{"formula": "NH4B3H8", "sg": "#63", "xc": "r²SCAN+rVV10 shifted to the HSE06 gap", "static refractive index n(0)": 1.65, "high-frequency dielectric constant ε∞": 2.71, "589 nm refractive index": 1.66, "birefringence Δn at long wavelengths": 0.081, "birefringence at a wavelength of 589 nm": 0.087, "Abbe value": 49}
{"formula": "octalithium silicate (Li8SiO6)", "sg": "#185", "xc": "r²SCAN shifted to the HSE06 gap", "static refractive index n(0)": 1.59, "high-frequency dielectric constant ε∞": 2.53, "589 nm refractive index": 1.60, "birefringence Δn at long wavelengths": 0.010, "birefringence at a wavelength of 589 nm": 0.011, "Abbe value": 61}
{"formula": "In2(O2)F6", "sg": "#69", "xc": "r²SCAN+rVV10 shifted to the HSE06 gap", "static refractive index n(0)": 1.41, "high-frequency dielectric constant ε∞": 1.98, "589 nm refractive index": 1.42, "birefringence Δn at long wavelengths": 0.106, "birefringence at a wavelength of 589 nm": 0.110, "Abbe value": 72}
{"formula": "Cs2Tl2TeSe2", "sg": "#12", "xc": "r²SCAN+rVV10 shifted to the HSE06 gap", "static refractive index n(0)": 3.04, "high-frequency dielectric constant ε∞": 9.26, "589 nm refractive index": 3.21, "birefringence Δn at long wavelengths": 1.788, "birefringence at a wavelength of 589 nm": 1.685, "optical absorption edge at 1 μm⁻¹ (direct transitions only) [eV]": 1.17}
{"formula": "Hg3ZnCl8", "sg": "#166", "xc": "r²SCAN+rVV10 shifted to the HSE06 gap", "static refractive index n(0)": 1.99, "high-frequency dielectric constant ε∞": 3.97, "589 nm refractive index": 2.05, "birefringence Δn at long wavelengths": 0.066, "birefringence at a wavelength of 589 nm": 0.071, "Abbe value": 24}
{"formula": "Li4SrSb2", "sg": "#166", "xc": "r²SCAN shifted to the HSE06 gap", "static refractive index n(0)": 2.84, "high-frequency dielectric constant ε∞": 8.07, "589 nm refractive index": 3.52, "birefringence Δn at long wavelengths": 0.073, "birefringence at a wavelength of 589 nm": 0.282, "optical absorption edge at 1 μm⁻¹ (direct transitions only) [eV]": 2.32}
{"formula": "InHS", "sg": "C2/m", "xc": "r²SCAN+rVV10 shifted to the HSE06 gap", "static refractive index n(0)": 2.27, "high-frequency dielectric constant ε∞": 5.17, "589 nm refractive index": 2.43, "birefringence Δn at long wavelengths": 0.035, "birefringence at a wavelength of 589 nm": 0.108, "optical absorption edge at 1 μm⁻¹ (direct transitions only) [eV]": 2.65}
{"formula": "In6Sn8S19", "sg": "P1", "xc": "r²SCAN shifted to the HSE06 gap", "static refractive index n(0)": 3.09, "high-frequency dielectric constant ε∞": 9.56, "589 nm refractive index": 3.56, "birefringence Δn at long wavelengths": 0.053, "birefringence at a wavelength of 589 nm": 0.251, "optical absorption edge at 1 μm⁻¹ (direct transitions only) [eV]": 1.38}
{"formula": "La2SnF8", "sg": "#12", "xc": "r²SCAN shifted to the HSE06 gap", "static refractive index n(0)": 1.72, "high-frequency dielectric constant ε∞": 2.97, "589 nm refractive index": 1.75, "birefringence Δn at long wavelengths": 0.023, "birefringence at a wavelength of 589 nm": 0.023, "Abbe value": 44}
{"formula": "barium gadolinium tantalate (Ba2GdTaO6)", "sg": "#225", "xc": "r²SCAN shifted to the HSE06 gap", "static refractive index n(0)": 2.02, "high-frequency dielectric constant ε∞": 4.06, "589 nm refractive index": 2.06, "Abbe value": 36, "optical absorption edge at 1 μm⁻¹ (direct transitions only) [eV]": 4.91, "computed E_onset − Eg [eV]": 0.04}
{"formula": "MgZnGe2O6", "sg": "#15", "xc": "r²SCAN shifted to the HSE06 gap", "static refractive index n(0)": 1.80, "high-frequency dielectric constant ε∞": 3.24, "589 nm refractive index": 1.83, "birefringence Δn at long wavelengths": 0.027, "birefringence at a wavelength of 589 nm": 0.026, "Abbe value": 44}
{"formula": "LuSc(BO3)2", "sg": "#148", "xc": "r²SCAN shifted to the HSE06 gap", "static refractive index n(0)": 1.79, "high-frequency dielectric constant ε∞": 3.21, "589 nm refractive index": 1.81, "birefringence Δn at long wavelengths": 0.057, "birefringence at a wavelength of 589 nm": 0.059, "Abbe value": 60}
{"formula": "C20H28CoNa2O26", "sg": "#2", "xc": "r²SCAN+U+rVV10 shifted to the HSE06 gap", "static refractive index n(0)": 1.68, "high-frequency dielectric constant ε∞": 2.83, "589 nm refractive index": 1.73, "birefringence Δn at long wavelengths": 0.328, "birefringence at a wavelength of 589 nm": 0.366, "Abbe value": 20}
{"formula": "CaLaAl3O7", "sg": "Cmm2", "xc": "r²SCAN shifted to the HSE06 gap", "static refractive index n(0)": 1.73, "high-frequency dielectric constant ε∞": 3.00, "589 nm refractive index": 1.75, "birefringence Δn at long wavelengths": 0.028, "birefringence at a wavelength of 589 nm": 0.029, "Abbe value": 52}
{"formula": "FrGaS2", "sg": "#15", "xc": "r²SCAN+rVV10 shifted to the HSE06 gap", "static refractive index n(0)": 2.01, "high-frequency dielectric constant ε∞": 4.04, "589 nm refractive index": 2.07, "birefringence Δn at long wavelengths": 0.107, "birefringence at a wavelength of 589 nm": 0.117, "Abbe value": 24}
{"formula": "Sr4Cr3O10", "sg": "#139", "xc": "r²SCAN+U shifted to the HSE06 gap", "static refractive index n(0)": 2.45, "high-frequency dielectric constant ε∞": 6.02, "589 nm refractive index": 2.90, "birefringence Δn at long wavelengths": 0.575, "birefringence at a wavelength of 589 nm": 1.308, "optical absorption edge at 1 μm⁻¹ (direct transitions only) [eV]": 2.42}